Calculated properties

## Nb$_{2}$O$_{3}$Se (No. 156), (0001) plane strained biaxially by +1.5%
PBE+D3(BJ) results
density of states within about 0.2 eV of the Fermi energy: 1.004 states/eV per atom
strain energy E$_{s}$: 7.812 meV/atom
average of the two in-plane principal stresses (tension taken as positive): 5.945 GPa

## MnFePt$_{3}$Ni$_{3}$ (No. 115), (001) plane strained biaxially by -1.5%
PBE results
density of states within about 0.2 eV of the Fermi energy: 0.663 states/eV per atom
spin polarisation of the electronic states near the Fermi level: -28.08 %
largest local spin magnetic moment μ$_{spin}$: 3.607 Bohr magnetons
strain energy E$_{s}$: 5.295 meV/atom
average of the two in-plane principal stresses (tension taken as positive): -4.317 GPa

## Fe$_{2}$CoNi (No. 10), uniaxial strain ∥ [010]: +2%
PBEsol results
density of states within about 0.2 eV of the Fermi energy: 0.964 states/eV per atom
mean magnitude of the group velocity on the Fermi surface: 2.709 10⁵ m/s
spin polarisation of the electronic states near the Fermi level: -60.97 %
largest local spin magnetic moment μ$_{spin}$: 2.513 Bohr magnetons
strain energy E$_{s}$: 1.742 meV/atom
uniaxial stress (tension positive): 3.145 GPa

## Ta2TiVC4 (P2/m), +2% biaxial strain in the (010) plane
rev-vdW-DF2 results
density of states within about 0.2 eV of the Fermi energy: 0.405 states/eV per atom

## Ti$_{2}$SiTe$_{6}$ (No. 12), +2% biaxial (001) strain at constant perpendicular cell length
rev-vdW-DF2 results
density of states within about 0.2 eV of the Fermi energy: 0.425 states/eV per atom
average of the two in-plane principal stresses (tension taken as positive): 1.992 GPa

## Ag$_{3}$In$_{3}$PbSb (No. 6)
LAK results
density of states within about 0.2 eV of the Fermi energy: 0.378 states/eV per atom

## Ge$_{2}$MnTe$_{4}$, two-dimensional structure
PBEsol results
density of states within about 0.2 eV of the Fermi energy: 0.387 states/eV per atom
spin polarisation of the electronic states near the Fermi level: 27.02 %
largest local spin magnetic moment μ$_{spin}$: 3.627 Bohr magnetons

## Pd2GeSi (Pmc21)
PBEsol results
remark: doubtful
density of states within about 0.2 eV of the Fermi energy: 0.245 states/eV per atom

## O6 Ru1 Sn1 Sr2 (I4/m, No. 87)
PBE results
density of states within about 0.2 eV of the Fermi energy: 0.498 states/eV per atom
spin polarisation of the electronic states near the Fermi level: -99.92 %
largest local spin magnetic moment μ$_{spin}$: 1.391 Bohr magnetons

## CuPdNiGa (No. 216), at a pressure of 10 GPa
LAK results
density of states within about 0.2 eV of the Fermi energy: 0.498 states/eV per atom
mean magnitude of the group velocity on the Fermi surface: 5.854 10⁵ m/s

## PtAgCuAl (No. 47)
PBE results
density of states within about 0.2 eV of the Fermi energy: 0.376 states/eV per atom
mean magnitude of the group velocity on the Fermi surface: 6.931 10⁵ m/s

## CuZn$_{4}$As$_{3}$ (No. 187)
PBEsol results
density of states within about 0.2 eV of the Fermi energy: 0.294 states/eV per atom

## TiTaNi3Al3 (R3m)
PBEsol results
density of states within about 0.2 eV of the Fermi energy: 0.325 states/eV per atom

## LiTi$_{3}$Se$_{6}$ (No. 164)
r2SCAN+rVV10 results
density of states within about 0.2 eV of the Fermi energy: 0.394 states/eV per atom

## fcc palladium
AM05 results
density of states within about 0.2 eV of the Fermi energy: 2.187 states/eV per atom
mean magnitude of the group velocity on the Fermi surface: 2.859 10⁵ m/s

## BFN (No. 123)
r2SCAN results
remark: not the ground state
density of states within about 0.2 eV of the Fermi energy: 0.133 states/eV per atom
spin polarisation of the electronic states near the Fermi level: -47.34 %
largest local spin magnetic moment μ$_{spin}$: 3.998 Bohr magnetons